Calculated properties

DFT-PBEsol run on Mo3Ni2O8 (P6_3mc, #186), Bi_Ni (6-fold site), 1/4 substitution (remark: doubtful: the cells may differ in a second way, such as a distortion that only some of them made, so their differences needn't come from the stated change) finished: largest local magnetic moment (spin contribution) = 1.463 Bohr magnetons
DFT-PBEsol run on B3NTi3 (Cmcm, #63), (001) facet, t_film = 4.5 Å finished: near-Fermi-level density of states (DOS, window half-width ≈ 0.2 eV) = 0.573 states/eV per atom
GFN1-xTB (tight binding) run on Nb5Se2 (I4/mmm) (remark: doubtful: it relaxed to a cell whose proportions differ from the given one's by over 8%) finished: near-Fermi-level density of states (DOS, window half-width ≈ 0.4 eV) = 1.745 states/eV per atom
HSEsol run on Ag2S6Sc2Sn (C2/m, #12), (010) facet, t_film = 5.6 Å finished: electron affinity χ = 3.72 eV